* baddeleyite-type HfO₂, nitrogen interstitial defect neighboring a nitrogen interstitial defect, -1 charge state, S = 1/2, near-Ci symmetry: r²SCAN on HSE06 geometries net spin on all the Hf atoms 0.20 electrons, net spin on all the N atoms 0.69 electrons, net spin on all the O atoms 0.10 electrons
* hafnium zirconium oxide HfZrO₄ in Pc, oxygen–zirconium divacancy, ferroelectric orthorhombic phase with alternating (001) planes of Hf and Zr, q = -3, S = 1/2, at the O site neighboring 1 Hf and 2 Zr at 2.11 Å on average, near-C1 symmetry: HSE06 net spin on all the Hf atoms 0.33 electrons, net spin on all the O atoms 0.36 electrons, net spin on all the Zr atoms 0.32 electrons